formula & system & theory & remark & result \\
\hline
reaction BC* → B* + C* on Ni/Si-terminated NiSi(111) & - & RPBE//rev-vdW-DF2 & not checked against measurements; the surface itself rearranges & reaction energy with each species adsorbed separately 0.03 eV \\
am-InGaZnO$_{4}$ with a surface OH concentration of 6.9 per nm² & F atom (in ClF; bonded to Cl; accepting an H bond from O) of reacted ClF3 (split into ClF2O (with O from the slab, on In) and F (on In)), coverage 0.86 per nm² & r²SCAN+rVV10 & one small patch, and a learned potential made the glass; the surface is metastable, as it has a lower form; other products may be lower & F–Cl bond length 1.79 angstrom; length of the hydrogen bond accepted from oxygen, measured between H and the acceptor 1.88 angstrom; height above the topmost non-hydrogen atom of the adsorbate-free surface 0.9 angstrom \\
monoclinic hafnium(IV) oxide & tellurium replacing oxygen, on the O site with 4 Hf neighbours at a mean 2.20 Å, net spin 0 μB at charge +4 and 1 μB at charge +3 & HISS & it has rearranged away from the named sites; one charge is never the lowest (negative U); an unsure charge correction; such barriers missed their lab check, and real ones can be far lower & Marcus electron-capture barrier, q = +4 0.31 eV \\
hydroxylated m-ZrO$_{2}$(-111) surface (4.5 bridging OH/nm²) & reaction O-H* + RuO4 → O-RuO3(OH)*, 1.33 nm² cell & rev-vdW-DF2//r²SCAN+rVV10 & not checked against measurements; other bonds change too & final-state energy with products adsorbed, relative to reactants at infinite separation -0.91 eV \\